Calculated properties

compound  space group  case  theory  remark  result
monoclinic Pd3TeSe3  Cm, monoclinic  -  rev-vdW-DF2  doubtful: it includes the strain energy of another functional's geometry  mixing energy relative to Pd3Te4 and Pd3Se4 in the C2/m structure 15.28 meV atom⁻¹
monoclinic Mg3ZnIn  C2/m, monoclinic  (001) facet, thickness t = 9.3 Å  DFT-LDA  -  electron work function 4.35 eV
tetragonal ScTi4Rh5  P4/mmm, tetragonal  -  r2SCAN+SOC  -  near-Fermi-level density of states (DOS, window half-width ≈ 0.2 eV) 0.987 states/eV per atom
monoclinic SrPd3P  C2/m, monoclinic  Au_{Pd} defect (12-fold site), 1 of 18 replaced  r2SCAN meta-GGA  -  substitution energy E_sub 0.39 eV